Computed values

With r2SCAN+rVV10, we obtain for a bilayer of WSSe (Se-W-S from the bottom) on WSSe (S-W-Se from the bottom) with its upper layer shifted 5/12 of the cell's long diagonal from AbA AbA stacking (under a vertical pressure of 8 GPa, sites lettered from the bottom, anions in capitals, AbA BcB is at 1/3) (remark: not checked against measurements) an energy (enthalpy) relative to AbA BcB stacking of 30.43 meV per unit cell, an interlayer spacing between the facing atomic planes of 2.833 Å and an electrostatic potential step (vacuum above minus below) of -72.0 mV.